Computed values

non-crystalline Ga-Zn oxide of metal composition Ga:Zn = 1:2, O atom (bonded to 3 Ga at 1.84 to 2.00 Å), pristine structure from quench run 1 by LAK on r2SCAN geometries (remark: such values missed their lab check; a learned potential made the glass) => electric quadrupole coupling constant C_Q of the O-17 nucleus 4.39 MHz
amorphous InGaZnO4 (cooled at 270 K/ps), In atom (bonded to 6 O; 3.38 Å from the defect) at an O vacancy holding two H (charge 0; as two H on metals; the missing O was bonded to 1 In, 1 Ga and 2 Zn; nearest metals Ga at 1.9 Å, Zn at 2.1 Å, Zn at 3.1 Å, In at 3.3 Å and In at 3.4 Å) by HSE06 on r2SCAN geometries (remark: such values missed their lab check, which had only other elements; a learned potential made the glass; includes a lasting rearrangement of the glass) => quadrupole coupling constant C_Q of ¹¹⁵In 153 MHz
a-SiO2 with an OH site density of 4.1 sites/nm², reaction Mo(cht)(CO)3 → Mo(cht)(CO)2* + CO (Mo(cht)(CO)3 = tricarbonyl(cycloheptatriene)molybdenum) at a full inhibitor layer of bis(dimethylamino)dimethylsilane (bound by SiMe2(NMe2)2 + H* → SiC4H12N* + C2H7N; 2.1 per nm²), less one molecule per cell,, lateral cell area: 1.45 nm² by r2SCAN+rVV10 (remark: not checked against measurements; one patch of a glass that a learned potential made; the reference layer relaxed to a lower form; the slab has a lower form) => reaction energy with the products still adsorbed, referenced to the separated reactants 0.88 eV
gas-phase ion-pair formation e⁻ + InMe(NMe3) → InMe⁻ + NMe3⁺ + e⁻ by B2GP-PLYP-D3(BJ)//ωB97X-D3(BJ) (remark: not checked against measurements) => reaction threshold energy from thermochemistry at 0 K 8.12 eV
CdTe (space group #216), Cl solute atom at an Te lattice site, coherent TB on (111),, twinned by rotation, not reflection, net charge +1 by r²SCAN => Bader charge of Cl at the site nearest the fault plane -0.69 e, nearest-neighbour distance of Cl at the site closest to the fault plane 2.905 Å, chlorine Bader net charge away from the fault (bulk-like site) -0.69 e, nearest-neighbor distance of Cl far from the fault 2.907 Å
cubic BN, La incorporated on the B sublattice by HSE06 (remark: not converged with the cell's size) => zero-phonon line (ZPL) for electron capture at q = +1 4.97 eV, Franck–Condon relaxation energy on electron trapping by the +1 charge state 0.68 eV, average phonon energy ⟨ħω⟩ for electron trapping at a defect of charge +1 85 meV, lower bound on the electron–phonon coupling strength (Huang–Rhys S) for electron capture at defect charge +1 8.0, classical ΔEb for nonradiative electron capture at charge +1 6.74 eV, photoluminescence peak energy for radiative recombination of a conduction-band electron with the defect in charge state +1 4.29 eV
gas-phase DEA reaction NiHI + e⁻ → NiH + I⁻ by r2SCAN-D4//ωB97X-D3(BJ) (remark: not checked against measurements; an electronic state is unsure) => reaction threshold energy from thermochemistry at 0 K -0.42 eV
polar orthorhombic (Pca21) ZrO2 with Ce on 6.25% of the cation sites, clamped to the polar phase's (111) plane at 0% biaxial strain, in its own lowest orientation, one quasi-random Zr30Ce2O64 cell by r2SCAN+rVV10 => cell volume divided by the number of cation sites 34.41 Å^3, σin-plane, mean (+ tensile, − compressive) 0.2 GPa
amorphous In-Ga-Zn oxide (In:Ga:Zn = 3:1:2), In atom (bonded to 5 O; 2.42 Å from the defect) at an O vacancy (charge +2; the missing O was bonded to 3 In and 1 Zn; nearest metals In at 2.4 Å, In at 2.4 Å, In at 2.4 Å, Zn at 2.9 Å and In at 3.2 Å) by HSE06 on r2SCAN geometries (remark: such values missed their lab check, which had only other elements; a learned potential made the glass) => quadrupole coupling constant C_Q of ¹¹⁵In 266 MHz
isolated neutral Zn–Sn atom pair, lowest electronic state found, positive when Sn carries the partial positive charge by scalar-relativistic r2SCAN => dipole moment at R = 0.7 Å -1.58 D, dipole moment at R = 0.8 Å -0.62 D, dipole moment at R = 0.9 Å -0.59 D, dipole moment at R = 1 Å -0.17 D, dipole moment at R = 1.1 Å 0.02 D, dipole moment at R = 1.2 Å 0.32 D
amorphous InGaZnO_x (In/Ga/Zn molar ratio 2/1/2), O atom (bonded to 2 Ga and 1 Zn; 3.80 Å from the defect) at interstitial H (charge -1; as a hydroxyl; nearest metals Zn at 2.3 Å, Ga at 2.5 Å, Ga at 2.5 Å, Zn at 2.6 Å and Zn at 2.8 Å) by HSE06 on r2SCAN geometries (remark: such values missed their lab check; a learned potential made the glass; metals trap two of the electrons, and in HSE06 such forms are almost never as stable as charge +1) => electric quadrupole coupling constant C_Q of the O-17 nucleus 5.46 MHz
amorphous In-Ga-Zn oxide (In:Ga:Zn = 2:3:1), O atom (bonded to 1 In and 2 Ga; 3.06 Å from the defect) at an O vacancy (charge +2; the missing O was bonded to 2 Ga and 1 Zn; nearest metals Zn at 1.6 Å, Ga at 2.4 Å, Ga at 2.7 Å, Zn at 3.5 Å and Ga at 3.5 Å) by LAK on r2SCAN geometries (remark: such values missed their lab check; a learned potential made the glass; the sign means little, as η is near 1) => electric quadrupole coupling constant C_Q of the O-17 nucleus -4.48 MHz
unsupported 8-cation-layer ZrO2 (110) slab cleaved from the tetragonal P42/nmc phase, planes indexed using lattice constants 3.6, 3.6, 5.2 Å, after adsorption of 2 H2O on each face of the 26 Å² cell by HSE06 on r2SCAN+rVV10 geometries (remark: this method missed its lab check; sensitive to the arrangement of H; the k-mesh can miss a band edge) => depth of the bulk valence band maximum below the average of the two surface vacuum levels 6.80 eV
Si(111) with a monolayer of H (one on each outermost Si atom), etch step (*Si)3Si• + BCl3(g) → (*Si)3SiCl + BCl2(g) (the dangling bond taking Cl from BCl3), periodic slab with a lateral area of 1.15 nm² by r2SCAN+rVV10 (remark: not checked against measurements) => E_rxn (non-interacting products minus non-interacting reactants) 0.74 eV, energy of the adsorbed products relative to the separated reactants 0.52 eV, desorption energy of the gas-phase product 0.23 eV
amorphous InGaZnO_x (In/Ga/Zn molar ratio 1/1/4), O atom (bonded to 4 Zn; 2.97 Å from the defect) at interstitial H (charge -1; as H on metal; nearest metals Zn at 1.6 Å, Zn at 2.0 Å, Zn at 2.5 Å, Zn at 2.7 Å and Zn at 3.1 Å) by r²SCAN (remark: not checked against measurements; a learned potential made the glass; usually not the lowest form at this charge; without the cell's charged background, about 0.2 eV higher per unit of positive charge; with the core hole its sign may differ) => ΔEB(O 1s, initial state) with respect to the pristine-film O average -0.11 eV, O 1s BE shift (initial state only, same atom, defective minus pristine) -0.10 eV
SiI2N(C(CH3)(NCH(CH3)2))(CH(CH3)2)* dissociation to SiI2* + iPr-MeAMD* over the nickel-terminated (100) facet of δ-Ni2Si (lattice constants b < a < c), iPr-amd: N,N'-diisopropylacetamidinate by harmonic transition-state theory on rev-vdW-DF2 (remark: this method missed its lab check on barriers; a bond is so stretched that an adsorbate may be little more than its pieces) => log10 of the reverse reaction rate per site in s⁻¹ at unit coverages and 300 °C 1.7
WCl6 adsorbed on bare TiN(100), coverage 0.86 per nm², intact by r2SCAN+rVV10 (remark: at best metastable, as a reacted form is lower in r2SCAN+rVV10) => shortest Cl(adsorbate)-Ti(surface) bond length 2.50 Å, maximum change in W–Cl bond length upon adsorption 0.194 Å
MoSi2 (space group #139), (213)-oriented surface, axes: 3.2 × 3.2 × 7.9 Å by r2SCAN+rVV10//rev-vdW-DF2 (remark: not checked against measurements) => WF 4.26 eV; vs measured: MoSi2 (I4/mmm): work function = 4.73 eV
gaseous CF3CH=CHCF3, name: (E)-1,1,1,4,4,4-hexafluoro-2-butene by r2SCAN-D4//ωB97X-D3(BJ) => adiabatic ionization potential 11.16 eV
hydroxylated α-Al2O3(0001) surface with 15.3 bridging OH groups per nm², C atom (bonded to 3 H and N; one of 4 alike) of intact adsorbed Zr(NEtMe)4, adsorption density 0.73 nm⁻² by HSE06 ΔSCF on r2SCAN+rVV10 geometries (remark: its lab check passed, but had no case like this) => C 1s BE (vs. E_vac of the adsorbate-free surface, one-point calibration to experiment) 289.73 eV
CH3I on Ni/Si-terminated NiSi(111) by r2SCAN+rVV10//rev-vdW-DF2 (remark: the same calculation in rev-vdW-DF2 missed its lab check on binding energies) => harmonic free energy of adsorption at 10 Pa and 200 °C 0.40 eV, harmonic free energy of adsorption at 10 Pa and 300 °C 0.62 eV, harmonic free energy of adsorption at 10 Pa and 400 °C 0.83 eV
gas-phase dissociative ionization e⁻ + InMe2(vinyl) → InMe(vinyl)⁺ + CH3 + 2 e⁻ by r2SCAN-D4//ωB97X-D3(BJ) (remark: not checked against measurements) => reaction threshold energy from thermochemistry at 0 K 8.40 eV
aqueous cleavage of the Si-O bond of SiF2-O in the ring SiF2O(SiH2O)3 (a cluster model of SiO2) by acid hydrolysis with H3O⁺, explicit solvation by 3 further H2O, 1 mol dm⁻³ etchant, by an associative mechanism by ωB97M-V/SMD//B3LYP-D4 (remark: this method missed its lab check; probably too high, as the hydronium must stay beside the bond) => Gibbs free energy of the reactant complex relative to the separated reactants at 25 °C 40.1 kJ mol⁻¹, activation free energy from the separated reactants to the first transition state (Si–O bond formation) at 25 °C 75.8 kJ mol⁻¹, Gibbs energy change from the separated reactants to the first intermediate (adduct) at 25 °C 67.6 kJ mol⁻¹, free energy of the hydrogen-transfer transition state TS2 with respect to the isolated reactants at 25 °C 80.1 kJ mol⁻¹, ΔG of the second intermediate vs. separated reactants (adduct, 25 °C) 70.2 kJ mol⁻¹, free energy of the third activated complex (H transfer) relative to the sum of the individual reactant free energies at 25 °C 80.3 kJ mol⁻¹
Hf2Si (space group #140) by PBEsol + Boltzmann transport (remark: the same calculation in r2SCAN missed its lab check) => electron mean free path λ along a at 295 K, from the ρλ product and the phonon-limited resistivity 8.89 nm, λc at 295 K, electron mean free path from (ρλ)_c/ρph,c 8.65 nm, current-weighted electron mean free path along the a axis at 295 K 9.80 nm, c-axis electron mean free path at 295 K (current-weighted average) 9.87 nm